First-principles data

According to r2SCAN+rVV10, an individual Ge atom on an uncovered RuAl(110) substrate (remark: this method missed its lab check on barriers; the slab's magnetism may be an artefact) has an adatom migration barrier for hopping in the second most favorable direction of 1.076 eV.
According to HSE06//r2SCAN+rVV10, N/anatase TiO2(101) (single adatom, bare surface) (remark: the same calculation in r2SCAN+rVV10 missed its lab check on barriers; it may desorb before it hops) has an adatom migration barrier for hopping in the second most favorable direction of 2.873 eV.
According to r2SCAN+rVV10, a single Zn adatom on Mo(211) (remark: this method missed its lab check on barriers; the slab's magnetism may be an artefact) has an adatom migration barrier for hopping in the second most favorable direction of 1.123 eV and a surface exchange barrier of 1.687 eV.